Simulation summary

Calculations on Cl₃H₂Sc (P6₃/mmc) with r²SCAN+rVV10 yield a field gradient Vzz (Sc) of -1.76 ×10²¹ V/m², a field gradient's asymmetry (Sc) of 0.00, a quadrupole coupling size (Sc) of 9.38 MHz, a highest NQR line (Sc) of 2.01 MHz, a field gradient Vzz (H) of 3.26 ×10²¹ V/m² and a field gradient's asymmetry (H) of 0.00.
Calculations on CGaTi₃ (Cmcm) with r²SCAN yield a field gradient Vzz (Ga) of 9.00 ×10²¹ V/m², a field gradient's asymmetry (Ga) of 0.60, a quadrupole coupling size (Ga) of 37.2 MHz, a highest NQR line (Ga) of 19.7 MHz, a field gradient Vzz (C) of 0.28 ×10²¹ V/m² and a field gradient's asymmetry (C) of 0.34.
With r²SCAN, we obtain for CaNaO₁₂S₃Y (R3c) a field gradient Vzz (Na) of -0.51 ×10²¹ V/m², a field gradient's asymmetry (Na) of 0.00, a quadrupole coupling size (Na) of 1.28 MHz, a highest NQR line (Na) of 0.640 MHz, a field gradient Vzz (Ca) of 0.028 ×10²¹ V/m² and a field gradient's asymmetry (Ca) of 0.00.
Calculations on Be₂F₆RbTl (Imma) with r²SCAN yield a field gradient Vzz (Be) of -0.48 ×10²¹ V/m², a field gradient's asymmetry (Be) of 0.84, a quadrupole coupling size (Be) of 0.619 MHz and a highest NQR line (Be) of 0.343 MHz.
With r²SCAN, we obtain for Cu3Se2Cl (Cc) a field gradient Vzz (Cl) of 0.64 ×10²¹ V/m², a field gradient's asymmetry (Cl) of 0.88, a quadrupole coupling size (Cl) of 1.27 MHz and a highest NQR line (Cl) of 0.713 MHz.
With r²SCAN, we obtain for AgMg₂Y (Cmcm) a field gradient Vzz (Y) of 3.86 ×10²¹ V/m², a field gradient's asymmetry (Y) of 0.32, a field gradient Vzz (Mg) of -0.67 ×10²¹ V/m², a field gradient's asymmetry (Mg) of 0.61, a quadrupole coupling size (Mg) of 3.23 MHz and a highest NQR line (Mg) of 0.911 MHz.
With r²SCAN, we obtain for S₂SeTa (Pnma) a field gradient Vzz (Ta) of -11.5 ×10²¹ V/m², a field gradient's asymmetry (Ta) of 0.71, a quadrupole coupling size (Ta) of 880 MHz, a highest NQR line (Ta) of 178 MHz, a field gradient Vzz (Se) of 27.9 ×10²¹ V/m² and a field gradient's asymmetry (Se) of 0.20.
With r²SCAN, we obtain for Al₁₂V (Im3̄) a field gradient Vzz (V) of 0.00 ×10²¹ V/m², a field gradient Vzz (Al) of -1.60 ×10²¹ V/m², a field gradient's asymmetry (Al) of 0.56, a quadrupole coupling size (Al) of 5.66 MHz and a highest NQR line (Al) of 1.61 MHz.